Simulation summary

LAK on r2SCAN geometries gives an O atom (bonded to 1 In, 1 Ga and 1 Zn; 2.63 Å from the defect) at interstitial H (charge -1; as H on metal; nearest metals Ga at 1.8 Å, In at 2.0 Å, Zn at 2.3 Å, Ga at 2.9 Å and In at 3.2 Å) in amorphous InGaZnO4 (remark: such values missed their lab check; a learned potential made the glass; usually not the lowest form at this charge; includes a lasting rearrangement of the glass) a nuclear quadrupole coupling constant C_Q of ¹⁷O of 4.98 MHz.